Computed values

1. K3Ag3P2 (space group R-3m): LDA enthalpy of formation -0.36 eV per atom
2. Fe3CoSn8 (space group P422, no. 89): PBEsol (remark: doubtful) enthalpy of formation -0.07 eV per atom
3. In2Ga2AlSb5 (space group R3m, no. 160): PET-MAD-S 1.6 (machine-learned potential) enthalpy of formation -0.22 eV per atom
4. Na2MoOF5 (space group I4mm, no. 107): BEEF-vdW enthalpy of formation -2.61 eV per atom
5. Zr6Se3S (space group Amm2, no. 38): r2SCAN+D3(BJ) enthalpy of formation -1.30 eV per atom
6. MgPbCdSnTe4 (space group P2/m, no. 10): HSE06 enthalpy of formation -0.50 eV per atom
7. Ga2Al2Te3S3 (space group Cm): vdW-DF3-opt2 enthalpy of formation -0.63 eV per atom
8. Li2YBiTe4 (space group P2/m, no. 10): HSE06 enthalpy of formation -1.05 eV per atom
9. LaYCu2Ga6 (space group Amm2, no. 38): mBEEF (remark: doubtful: it includes the strain energy of another functional's geometry) enthalpy of formation -0.61 eV per atom
10. SrAuCuGe2 (space group I-4m2): PBEsol enthalpy of formation -0.46 eV per atom
11. ScAlO3 (scandium aluminate) (space group P2_1/m, no. 11): TPSS (remark: doubtful: it includes the strain energy of another functional's geometry) enthalpy of formation -3.35 eV per atom
12. BaAgBiSeS2 (space group Pm, no. 6): MS2 (remark: doubtful: it includes the strain energy of another functional's geometry) enthalpy of formation -0.93 eV per atom
13. Al2SnSe (space group I-42d, no. 122): PBEsol enthalpy of formation -0.20 eV per atom
14. Si3GeO8 (space group Pmmm, no. 47): BEEF-vdW enthalpy of formation -2.34 eV per atom
15. LaIr5Al2 (space group I4/mmm, no. 139): RPA@r2SCAN enthalpy of formation -0.53 eV per atom
16. CoPdNi4 (space group F-43m): HSE06 (remark: doubtful) enthalpy of formation -0.04 eV per atom